Calculated properties

compound & system & method & Si–Sb(leaving group) Wiberg bond index & IAO-derived charge of the silicon center [e] & IAO partial charge of the leaving antimony atom [e] & Si-O Wiberg bond order (forming bond) \\
\hline
first transition state in the aqueous cleavage of the Si-Sb bond of SiH2(OH)-SbH2 (a cluster model of antimony-doped silicon) by water (helped by NH3) & 3 further explicit waters, etchant at 1 mol/L, associative path; at this point: Si-O forms and H transfer & ωB97M-V/SMD//B3LYP-D4 & 0.95 & 0.86 & 0.12 & 0.34 \\
first transition state in the aqueous oxidation of the Si-Sb bond of SiF3-SbH2 (a cluster model of antimony-doped silicon) by peracetic acid & 3 further explicit waters, etchant at 1 mol/L, multistep oxidation; at this point: Si-O forms and H transfer & ωB97M-V/SMD//B3LYP-D4 & 0.95 & 1.60 & 0.20 & 0.29 \\